Computed values

1. bare monoclinic ZrO2(-111), C atom (bonded to 3 H and In, and to Zr of the surface) of intact adsorbed InMe3, coverage 0.75 per nm²: HSE06 ΔSCF on r2SCAN+rVV10 geometries (remark: not checked against measurements) C 1s BE shift relative to C coordinated to 3 H and one In in trimethylindium (TMI) vapor -0.95 eV
2. SiO2 on 4H-SiC(11-20), C atom (bonded to 1 H at 1.09 Å and 3 Si at 1.86 to 1.90 Å; bonded to the added H; 2.2 Å into the 4H-SiC from the interface) at a Si vacancy with added 2 H (charge 0; 2.1 Å into the 4H-SiC from the interface) in a stack: PBEsol ΔSCF on HSE06 geometries (remark: atoms' shifts narrowly missed their lab check; one small model of the interface) ΔEB(C 1s) relative to the mean EB inside the 4H-SiC without the defect -0.04 eV, C 1s core-level shift in the initial-state approximation, relative to the average for atoms inside the 4H-SiC in the absence of the defect -0.31 eV, final-state shift ΔE_final(C 1s) vs. the mean line inside defect-free 4H-SiC 0.27 eV
3. clean (-111) face of HfO2 in the monoclinic phase, C atom (in C4H12NSi; bonded to 2 H, N and C; one of 2 alike) of the adsorbed product of the step SiH2(NEt2)2 → SiH2(NEt2)* + NEt2*, 0.76 nm⁻² coverage: PBEsol ΔSCF on r2SCAN+rVV10 geometries (remark: not checked against measurements; the product may have lower forms) ΔBE C 1s vs. C bonded to 2 H, N and C in SiH2(NEt2)2(g) 0.03 eV
4. pristine GaN(10-10), C atom (bonded to 3 H and Pt; C-Pt 2.04 Å; one of 2 alike) of intact adsorbed Pt(MeCp)Me3, 1.01 nm⁻² coverage: PBEsol ΔSCF on r2SCAN+rVV10 geometries (remark: not checked against measurements; partly dissociated, with a bond stretched by over 18%; at best metastable, as a reacted form is lower) core-level C 1s binding-energy shift (relative to C bonded to 3 H and Pt in gaseous Pt(MeCp)Me3) -0.39 eV
5. clean (001)-oriented C54 TiSi2 surface, C atom (in C6MoO5; bonded to Mo, and to 2 Si and 2 Ti of the surface) of reacted Mo(CO)6 (split into C6MoO5 (on Si and Ti) and O (on Si and Ti)), 0.64 nm⁻² coverage: PBEsol ΔSCF on r2SCAN+rVV10 geometries (remark: not checked against measurements; the thin slab distorts; the surface is metastable, as it has a lower form; other products may be lower) C 1s core-level shift (work function of the adsorbate-free surface added) with respect to C bound to O and Mo in gaseous molybdenum hexacarbonyl -6.44 eV
6. bare Si(100) p(2×2) surface with tilted dimers, C atom (in C12H29N3Ta; bonded to 3 H and C; 1.6 Å above the adsorbate-free surface's top heavy atom; one of 2 alike) of reacted Ta(NtBu)(NEt2)3 (split into C12H29N3Ta (on Si) and C4H10N (on Si)), 0.42 nm⁻² coverage: HSE06 ΔSCF on r2SCAN+rVV10 geometries (remark: not checked against measurements; other products may be lower) core-level C 1s binding-energy shift (relative to C bonded to 3 H and C in gaseous Ta(NtBu)(NEt2)3, C-C 1.53 Å) -0.13 eV
7. a-Ta2O5 (4.7 OH/nm²), C atom (in C2H5Al; bonded to 3 H and C) of the adsorbed product of the step O-H* + O-AlEt2* → (O)2AlEt* + C2H6 (earlier: AlEt3 monomer binds at O-H and loses Et as C2H6), 0.79 nm⁻² coverage: r2SCAN ΔSCF on r2SCAN+rVV10 geometries (remark: not checked against measurements; one small patch, and a learned potential made the glass; the surface is metastable, as it has a lower form; the product may have lower forms) ΔEB(C 1s) relative to C bound to 3 H and C in the free Al(C2H5)3 molecule -1.29 eV, initial-state term of the C 1s core-level shift versus C with 3 H and C neighbours in AlEt3 vapour -0.25 eV, screening-induced part of the C 1s core-level shift relative to the C bonded to 3 H and C in free Al(C2H5)3 molecules -1.04 eV
8. clean c-TaN(100) with a distorted structure, C atom (bonded to H and 2 C; one of 2 alike) of intact adsorbed CoCp2, 0.65 nm⁻² coverage: PBEsol ΔSCF on r2SCAN+rVV10 geometries (remark: not checked against measurements; the thin slab distorts; the surface is metastable, as it has a lower form; partly dissociated, with a bond stretched by over 18%; the slab is probably too thin, so it may be 0.4 eV off) C 1s BE shift from C with 4 bonded H neighbors in CH4 vapor (WF of the adsorbate-free surface added) -2.84 eV
9. pristine AlN(10-10), C atom (in C3H9Si; bonded to 3 H and Si, and to Al of the surface) of the adsorbed product of the step SiMe3(NMe2) → SiMe3* + NMe2*, 1.08 nm⁻² coverage: HSE06 ΔSCF on r2SCAN+rVV10 geometries (remark: not checked against measurements; the product may have lower forms) EB(C 1s) − EB(C 1s of C bonded to 3 H and one Si in SiMe3(NMe2) gas) 0.01 eV
10. clean Ru(0001) surface, C atom (bonded to 3 H and N; one of 6 alike) of intact adsorbed ZrCp(NMe2)3, 0.99 nm⁻² coverage: PBEsol ΔSCF on r2SCAN+rVV10 geometries (remark: not checked against measurements; partly dissociated, with a bond stretched by over 18%) C 1s XPS chemical shift vs. C bonded to 3 H and N in gas-phase CpZr[N(CH3)2]3 (adsorbate-free surface work function added) -0.05 eV
11. dimerized (100) surface of Si0.5Ge0.5 with (2×1) periodicity and one chlorine atom adsorbed on each dimer atom, C atom (in C5H5; bonded to 2 H and 2 C) of reacted MgCp2 (turned into C10H10ClMg (with Cl from the slab, on Cl and Si)), 0.82 nm⁻² coverage: HSE06 ΔSCF on r2SCAN+rVV10 geometries (remark: not checked against measurements; one random arrangement of the alloy; other products may be lower) C 1s CLS (zero at C attached to H, 2 C and Mg in gas-phase Mg(Cp)2) 0.33 eV
12. amorphous SiO2 with 4.1 F per nm², C atom (bonded to 3 C and Hf; one of 2 alike) of intact adsorbed Hf(MeCp)2Me(OMe), coverage 0.69 per nm²: r2SCAN ΔSCF on r2SCAN+rVV10 geometries (remark: not checked against measurements; one small patch, and a learned potential made the glass; the surface is metastable, as it has a lower form; partly dissociated, with a bond stretched by over 18%) core-level C 1s binding-energy shift (relative to C bonded to 3 C and Hf in gaseous Hf(MeCp)2Me(OMe)) 0.55 eV, initial-state part of the C 1s shift (relative to C bonded to 3 C and Hf in gaseous Hf(MeCp)2Me(OMe)) 1.09 eV, final-state (screening) part of the C 1s shift (relative to C bonded to 3 C and Hf in gaseous Hf(MeCp)2Me(OMe)) -0.54 eV